Calculated properties

With optB86b-vdW, we obtain for a (110)-oriented fcc ruthenium surface (t_film = 5.3 Å) (remark: doubtful: it includes the strain energy of another functional's geometry) a surface formation energy of 3.3 J m-2.
Calculations on a (010)-oriented Hf2NiCu surface (space group Amm2) (t_film = 9.7 Å) with CHGNet 0.3.0 (machine-learned potential) yield a surface formation energy of 1.4 J m-2.
Calculations on a (001)-oriented B20 nickel monosilicide surface (t_film = 4.5 Å) with LDA (remark: doubtful: it includes the strain energy of another functional's geometry) yield a surface formation energy of 1.3 J m-2.
With r²SCAN, we obtain for the (001) surface of marcasite FeTe2 (space group Pnnm) (9.7 Å film) (remark: doubtful) a surface formation energy of 1.0 J m-2.